Computed values

Ge on the P site in CaTiP₂O₈ (C2/m, monoclinic) (site fraction 1/6) was studied in TM, where its M$_{tot}$ per cell equals 1 μB and its largest atomic spin magnetic moment equals 0.597 μB.
Within MGGAC, Al substituting for Si in Hf$_{2}$TiSiO$_{8}$ (No. 119) (1 in every 4 substituted) is found to have a M$_{tot}$ per cell of 1.01 μB and a largest atomic spin magnetic moment of 0.141 μB.
Ru substituting for In in YInO3 (P63cm) (1 in 6) was studied in GGA-PBEsol, where its M$_{tot}$ per cell equals 3.062 μB.
Within r²SCAN, a neutral I vacancy (site 2 of 4) in a sheet of ZrTiI4 (36-atom cell) is found to have a M$_{tot}$ per cell of 1 μB and a largest atomic spin magnetic moment of 1.099 μB.